Computed values

Compound & Space group & Method & Magnetization M [μB/atom] \\
\hline
orthorhombic MgCoIn$_{2}$ & Cmcm, No. 63 & r²SCAN & 0.2 \\